First-principles data

hydrogen-passivated silicon (001) 2×1 surface having SB steps with rebonded edge atoms, reaction Si3H8(g) + H* → Si2H5* + SiH4(g) (exchange with a surface group; the molecule's Si atom gives one of its own H atoms to the leaving group, and takes the surface's) at a surface Si atom that is rebonded to a step, periodic surface cell, 4.73 nm²
functional: transition-state theory on rev-vdW-DF2//r2SCAN+rVV10
remark: not checked against measurements
lg(r/s⁻¹) per free surface site, gas → TS, 1 Torr, 400 °C: -8.1
lg(r/s⁻¹) per free surface site, gas → TS, 1 Torr, 600 °C: -5.9
lg(r/s⁻¹) per free surface site, gas → TS, 1 Torr, 800 °C: -4.5
lg(r/s⁻¹) per free surface site, gas → TS, 1 Torr, 1000 °C: -3.4
log₁₀ of the first-order rate constant for reaction from the adsorbed state, in s⁻¹, at 400 °C: 0.1
log₁₀ of the first-order rate constant for reaction from the adsorbed state, in s⁻¹, at 600 °C: 2.9

(101) surface of α-cristobalite SiO2 with 4.9 F/nm², ligand transfer F* + SOCl2 → Cl* + SOFCl, which hands Cl to a top Si atom (originally bonded to 3 O and 1 F), 1.63 nm^2 surface supercell
functional: transition-state theory on ωB97M-V//r2SCAN+rVV10
remark: r2SCAN+rVV10 missed its lab check on barriers
log10 of the pseudo-first-order rate constant in s⁻¹ per free site, from the gas at 1 Torr and 150 °C: -24.0
log10 of the pseudo-first-order rate constant in s⁻¹ per free site, from the gas at 1 Torr and 250 °C: -19.2
log10 of the pseudo-first-order rate constant in s⁻¹ per free site, from the gas at 1 Torr and 350 °C: -16.0
log10 of the first-order rate constant in s⁻¹ for reaction of the adsorbed reactant at 150 °C: -16.4
log10 of the first-order rate constant in s⁻¹ for reaction of the adsorbed reactant at 250 °C: -11.0
log10 of the first-order rate constant in s⁻¹ for reaction of the adsorbed reactant at 350 °C: -7.3

bare Si(001)-2×1 surface, reaction GeH4(g) → GeH3* + H* (dissociative adsorption) at neighbouring atoms of two dimers in one row (bare Ge and bare Ge), periodic surface cell, 2.36 nm²
functional: transition-state theory on rev-vdW-DF2//r2SCAN+rVV10
remark: r2SCAN+rVV10 missed its lab check on barriers; a state with two lone dangling bonds may have a lower, spin-polarized form
lg(r/s⁻¹) per free surface site, gas → TS, 1 Torr, 400 °C: 1.0
lg(r/s⁻¹) per free surface site, gas → TS, 1 Torr, 600 °C: 1.5
lg(r/s⁻¹) per free surface site, gas → TS, 1 Torr, 800 °C: 1.9
lg(r/s⁻¹) per free surface site, gas → TS, 1 Torr, 1000 °C: 2.1
log₁₀ of the first-order rate constant for reaction from the adsorbed state, in s⁻¹, at 400 °C: 7.9
log₁₀ of the first-order rate constant for reaction from the adsorbed state, in s⁻¹, at 600 °C: 8.8